Calculated properties

GaPtSc (Pnma) | r²SCAN (remark: not checked against measurements) | λe-ph 0.499 | λtr (∥ a) 0.607 | electron–phonon transport coupling parameter λtr for current along b 0.493 | λtr along the c axis 0.489 | Allen-Dynes logarithmic average phonon frequency 10.5 meV